Crystal & System & Method & Remark & Initial-state oxygen 1s core-electron binding energy minus its mean value in the film without defects [eV] & Initial-state O 1s core-level binding energy shift relative to the same atom in the defect-free structure [eV] \\
\hline
amorphous InGaZnO4 of low density (4.75 g/cm³) & O atom (bonded to 2 In and 1 Zn; 2.77 Å from the defect) at an O vacancy holding two H (charge 0; as two H on metals; the missing O was bonded to 2 In and 1 Ga; nearest metals Ga at 1.7 Å, In at 2.0 Å, In at 2.4 Å, Ga at 3.3 Å and Zn at 3.8 Å) & r2SCAN meta-GGA & not checked against measurements; a learned potential made the glass; with the core hole its sign may differ & -0.15 & -0.04 \\